Simulation summary

With r2SCAN meta-GGA, we obtain for interstitial O in Hf5Si3N [P63/mcm] a net spin moment change of the simulation cell after inserting one oxygen atom of 0.00 μ_B.

Calculations on the O interstitial in Nb2RuB2 [#128] with r2SCAN meta-GGA yield a net spin moment change of the simulation cell after inserting one oxygen atom of 0.00 μ_B.